Simulation summary

At the r2SCAN meta-GGA level, YCu4Zn (F-43m) shows a reflectance at a wavelength of 450 nm of 53 %, a reflectance at a wavelength of 550 nm of 65 %, a reflectance at a wavelength of 633 nm of 69 % and a reflectance at a wavelength of 650 nm of 68 %. According to r2SCAN+rVV10, La2Co3 (P-3m1) has a reflectance at a wavelength of 450 nm of 54 %, a reflectance at a wavelength of 550 nm of 58 %, a reflectance at a wavelength of 633 nm of 54 % and a reflectance at a wavelength of 650 nm of 54 %. According to r2SCAN+rVV10, LaPd3Bi3 (P6_3/m) has a reflectance at a wavelength of 450 nm of 46 %, a reflectance at a wavelength of 550 nm of 46 %, a reflectance at a wavelength of 633 nm of 53 % and a reflectance at a wavelength of 650 nm of 53 %. At the r2SCAN meta-GGA level, HfPd12Al3 (P4/mmm) shows a reflectance at a wavelength of 450 nm of 61 %, a reflectance at a wavelength of 550 nm of 63 %, a reflectance at a wavelength of 633 nm of 61 % and a reflectance at a wavelength of 650 nm of 60 %. According to r2SCAN meta-GGA, NiSi (C2/m) has a reflectance at a wavelength of 450 nm of 45 %, a reflectance at a wavelength of 550 nm of 47 %, a reflectance at a wavelength of 633 nm of 48 % and a reflectance at a wavelength of 650 nm of 48 %. At the r2SCAN meta-GGA level, AgAuZn5 (Imma) shows a reflectance at a wavelength of 450 nm of 70 %, a reflectance at a wavelength of 550 nm of 66 %, a reflectance at a wavelength of 633 nm of 61 % and a reflectance at a wavelength of 650 nm of 61 %. According to r2SCAN meta-GGA, AgIn3 (R-3m) has a reflectance at a wavelength of 450 nm of 85 %, a reflectance at a wavelength of 550 nm of 84 %, a reflectance at a wavelength of 633 nm of 82 % and a reflectance at a wavelength of 650 nm of 81 %. According to r2SCAN meta-GGA, Ca2Ir3AuGa4 (P-4m2) has a reflectance at a wavelength of 450 nm of 54 %, a reflectance at a wavelength of 550 nm of 61 %, a reflectance at a wavelength of 633 nm of 63 % and a reflectance at a wavelength of 650 nm of 63 %. At the r2SCAN meta-GGA level, Y2RhIr3Si4 (P-4m2) shows a reflectance at a wavelength of 450 nm of 43 %, a reflectance at a wavelength of 550 nm of 46 %, a reflectance at a wavelength of 633 nm of 52 % and a reflectance at a wavelength of 650 nm of 52 %. According to r2SCAN meta-GGA, Sc3Au2Ga3 (P-62m) has a reflectance at a wavelength of 450 nm of 46 %, a reflectance at a wavelength of 550 nm of 53 %, a reflectance at a wavelength of 633 nm of 59 % and a reflectance at a wavelength of 650 nm of 61 %. According to r2SCAN meta-GGA, Hf2Pt3 (Cmcm) has a reflectance at a wavelength of 450 nm of 39 %, a reflectance at a wavelength of 550 nm of 37 %, a reflectance at a wavelength of 633 nm of 34 % and a reflectance at a wavelength of 650 nm of 34 %. According to r2SCAN meta-GGA, Lu4Ru7Ge6 (Im-3m) has a reflectance at a wavelength of 450 nm of 46 %, a reflectance at a wavelength of 550 nm of 53 %, a reflectance at a wavelength of 633 nm of 54 % and a reflectance at a wavelength of 650 nm of 55 %. According to r2SCAN meta-GGA, RhCu3Al6 (P3m1) has a reflectance at a wavelength of 450 nm of 55 %, a reflectance at a wavelength of 550 nm of 52 %, a reflectance at a wavelength of 633 nm of 50 % and a reflectance at a wavelength of 650 nm of 49 %. At the r2SCAN meta-GGA level, Hf2BSb (P6_3/mmc) shows a reflectance at a wavelength of 450 nm of 40 %, a reflectance at a wavelength of 550 nm of 56 %, a reflectance at a wavelength of 633 nm of 56 % and a reflectance at a wavelength of 650 nm of 56 %. According to r2SCAN meta-GGA, Os3Sn7 (Im-3m) has a reflectance at a wavelength of 450 nm of 48 %, a reflectance at a wavelength of 550 nm of 37 %, a reflectance at a wavelength of 633 nm of 34 % and a reflectance at a wavelength of 650 nm of 35 %. At the r2SCAN meta-GGA level, Ti8Rh3Pd (P4/mmm) shows a reflectance at a wavelength of 450 nm of 55 %, a reflectance at a wavelength of 550 nm of 64 %, a reflectance at a wavelength of 633 nm of 61 % and a reflectance at a wavelength of 650 nm of 60 %. According to r2SCAN meta-GGA, Hf6GaAs2 (P-62m) has a reflectance at a wavelength of 450 nm of 48 %, a reflectance at a wavelength of 550 nm of 58 %, a reflectance at a wavelength of 633 nm of 61 % and a reflectance at a wavelength of 650 nm of 61 %. At the r2SCAN meta-GGA level, LaAu2Al3 (P6/mmm) shows a reflectance at a wavelength of 450 nm of 58 %, a reflectance at a wavelength of 550 nm of 63 %, a reflectance at a wavelength of 633 nm of 57 % and a reflectance at a wavelength of 650 nm of 58 %. According to r2SCAN meta-GGA, Co2RhGa4 (I4/mmm) has a reflectance at a wavelength of 450 nm of 49 %, a reflectance at a wavelength of 550 nm of 52 %, a reflectance at a wavelength of 633 nm of 54 % and a reflectance at a wavelength of 650 nm of 54 %. At the r2SCAN meta-GGA level, YMgAuGa (F-43m) shows a reflectance at a wavelength of 450 nm of 59 %, a reflectance at a wavelength of 550 nm of 61 %, a reflectance at a wavelength of 633 nm of 56 % and a reflectance at a wavelength of 650 nm of 55 %. According to r2SCAN meta-GGA, Ca3Au (P2_1/m) has a reflectance at a wavelength of 450 nm of 65 %, a reflectance at a wavelength of 550 nm of 69 %, a reflectance at a wavelength of 633 nm of 69 % and a reflectance at a wavelength of 650 nm of 69 %. At the r2SCAN meta-GGA level, Sr4CaAu5 (P4/mmm) shows a reflectance at a wavelength of 450 nm of 26 %, a reflectance at a wavelength of 550 nm of 40 %, a reflectance at a wavelength of 633 nm of 57 % and a reflectance at a wavelength of 650 nm of 59 %. According to r2SCAN meta-GGA, Ca2PdCu4Ga3 (P-4m2) has a reflectance at a wavelength of 450 nm of 59 %, a reflectance at a wavelength of 550 nm of 68 %, a reflectance at a wavelength of 633 nm of 75 % and a reflectance at a wavelength of 650 nm of 77 %. According to r2SCAN meta-GGA, Hf4TiRu5 (P4/mmm) has a reflectance at a wavelength of 450 nm of 51 %, a reflectance at a wavelength of 550 nm of 53 %, a reflectance at a wavelength of 633 nm of 54 % and a reflectance at a wavelength of 650 nm of 54 %. At the r2SCAN meta-GGA level, PtCuZn (P3m1) shows a reflectance at a wavelength of 450 nm of 55 %, a reflectance at a wavelength of 550 nm of 61 %, a reflectance at a wavelength of 633 nm of 61 % and a reflectance at a wavelength of 650 nm of 61 %. At the r2SCAN meta-GGA level, SrAu10Al2 (Fmmm) shows a reflectance at a wavelength of 450 nm of 65 %, a reflectance at a wavelength of 550 nm of 73 %, a reflectance at a wavelength of 633 nm of 74 % and a reflectance at a wavelength of 650 nm of 73 %. At the r2SCAN meta-GGA level, AgZn8Ga5 (I-4) shows a reflectance at a wavelength of 450 nm of 78 %, a reflectance at a wavelength of 550 nm of 78 %, a reflectance at a wavelength of 633 nm of 78 % and a reflectance at a wavelength of 650 nm of 78 %. At the r2SCAN meta-GGA level, BaPd2Zn5 (Immm) shows a reflectance at a wavelength of 450 nm of 67 %, a reflectance at a wavelength of 550 nm of 76 %, a reflectance at a wavelength of 633 nm of 80 % and a reflectance at a wavelength of 650 nm of 80 %. At the r2SCAN meta-GGA level, CuAu4Ga2 (R-3m) shows a reflectance at a wavelength of 450 nm of 50 %, a reflectance at a wavelength of 550 nm of 68 %, a reflectance at a wavelength of 633 nm of 84 % and a reflectance at a wavelength of 650 nm of 86 %. According to r2SCAN meta-GGA, SrPtIn3 (I4mm) has a reflectance at a wavelength of 450 nm of 47 %, a reflectance at a wavelength of 550 nm of 58 %, a reflectance at a wavelength of 633 nm of 69 % and a reflectance at a wavelength of 650 nm of 69 %. According to r2SCAN meta-GGA, Sc3RhB7 (Cmcm) has a reflectance at a wavelength of 450 nm of 43 %, a reflectance at a wavelength of 550 nm of 44 %, a reflectance at a wavelength of 633 nm of 45 % and a reflectance at a wavelength of 650 nm of 45 %. According to r2SCAN meta-GGA, W5RuIr4 (P4/mmm) has a reflectance at a wavelength of 450 nm of 61 %, a reflectance at a wavelength of 550 nm of 56 %, a reflectance at a wavelength of 633 nm of 57 % and a reflectance at a wavelength of 650 nm of 57 %.